DFT results

[DFT (r2SCAN)] amorphous InGaZnO4, O atom (bonded to 1 In and 2 Zn; 3.14 Å from the defect) at an O vacancy (charge +2; the missing O was bonded to 2 In, 1 Ga and 1 Zn; nearest metals In at 2.3 Å, In at 2.3 Å, Zn at 2.5 Å, Ga at 2.9 Å and Ga at 3.2 Å) (remark: not checked against measurements; a learned potential made the glass; without the cell's charged background, about 0.2 eV higher per unit of positive charge; with the core hole its sign may differ): initial-state O 1s binding-energy shift (relative to its element's mean in the defect-free film) = -0.63 eV, initial-state O 1s binding-energy shift (relative to the same atom without the defect) = 0.13 eV